| crystal | symmetry | case | method | result |
|---|---|---|---|---|
| tetragonal Ti<sub>5</sub>Pd<sub>2</sub> | No. 139 | - | PET-OMat-S (machine-learned potential) | bulk modulus B 117 GPa |
| As4Se2S3 | C2/c | -3.6% uniaxial strain along [100], other dimensions held | rev-vdW-DF2 | hole conductivity effective mass (directional harmonic mean) 0.273 m_0; median optical transition energy E<sub>med</sub> 2.940 eV; strain energy per atom 7.775 meV/atom; longitudinal stress in uniaxial tension (+) or compression (−) -2.852 GPa |
| trigonal CsCaBiBr<sub>6</sub> | No. 163 | - | HSE | configurational energy (P312 ordering taken as zero) -0.075 meV/atom |
| orthorhombic BaCuZn<sub>2</sub> | No. 63 | +0.75% axial strain in the [100] direction | PET-OMat-S (machine-learned potential) | V/N 23.4 Å3/atom |